Simulation summary

Within r²SCAN+rVV10, a freestanding ZnO thin film with (0001) orientation and 6 cation layers derived from the wurtzite structure (P63mc) (2×2 surface unit cell (36 Å²) with 4 each of NH₂⁻ and H⁺ adsorbed on the positive and negative sides, respectively) (remark: not checked against measurements; some molecules are loosely bound and turn easily; sensitive to the arrangement of H; the k-mesh can miss a band edge) is found to have an ionization energy at the positive polar face of 3.32 eV, an ionisation energy at the polarisation's negative face of 3.44 eV, a depth of the conduction band minimum below the vacuum level of the positive polar face of 2.43 eV, an electron affinity of the negative polar surface of 2.55 eV and a calculated band gap (counting any surface states) of 0.89 eV.

Within LAK on r²SCAN geometries, a Ga atom (bonded to 5 O at 1.84 to 2.00 Å) in non-crystalline In-Ga oxide of metal composition In:Ga = 1:1 (undefected host, quenched structure no. 5) (remark: such values missed their lab check; a learned potential made the glass) is found to have a ⁷¹Ga QCC (C_Q) of 7.7 MHz.

Vanadium on the lead site in Pb₂ZrTiO₆ in R3m (substitutional site 3a, coordination number 9 with O ligands, mean bond length at the site 2.77 Å) was studied in DFT-HSE06, where its shortest V–O separation, defect charge -1 equals 2.00 Å, its vanadium displacement from the lattice site in the -1 charge state equals 0.75 Å, its shortest V–O separation, defect charge -3 equals 2.10 Å and its vanadium displacement from the lattice site in the -3 charge state equals 1.41 Å.

Random substitution of aluminum by silver in NiAl in Pm3̄m (defect-to-lattice-site ratio 11.8:100, corresponding to 24% of the aluminum positions) was studied in r²SCAN on PBEsol geometries, where its DOS at EF equals 0.48 states/(eV atom).